amorphous In-Zn-O with In:Zn = 5:1, O atom (bonded to 3 In and 1 Zn at 2.05 to 2.23 Å) (the higher in coupling of 2 such), defect-free, quenched sample 7 by r2SCAN with semicore states (remark: such values missed their lab check; a learned potential made the glass) → quadrupole coupling C_Q of ¹⁷O -1.75 MHz
amorphous Ga-Zn-O with Ga:Zn = 5:1, O atom (bonded to 3 Ga at 1.90 to 1.96 Å), defect-free, quenched sample 3 by r2SCAN with semicore states (remark: such values missed their lab check; a learned potential made the glass) → quadrupole coupling C_Q of ¹⁷O -4.74 MHz
amorphous In-Ga-O with In:Ga = 1:2, O atom (bonded to 1 In and 3 Ga; 3.18 Å from the defect) at interstitial H (charge -1; as H on metal; nearest metals In at 1.9 Å, In at 2.0 Å, Ga at 3.2 Å, Ga at 3.2 Å and In at 3.5 Å) by LAK on r2SCAN geometries (remark: such values missed their lab check; a learned potential made the glass; usually not the lowest form at this charge; includes a lasting rearrangement of the glass) → quadrupole coupling C_Q of ¹⁷O 1.55 MHz
amorphous Ga-Zn-O with Ga:Zn = 2:1, O atom (bonded to 1 Ga and 3 Zn; to 2 Ga and 3 Zn without the defect; 2.43 Å from the defect) at an O vacancy holding two H (charge 0; as two H on metals; the missing O was bonded to 2 Ga and 2 Zn; nearest metals Zn at 1.7 Å, Ga at 2.0 Å, Ga at 2.2 Å, Zn at 2.4 Å and Zn at 3.5 Å) by r²SCAN (remark: such values missed their lab check; a learned potential made the glass) → quadrupole coupling C_Q of ¹⁷O -2.47 MHz, field-gradient asymmetry η 0.60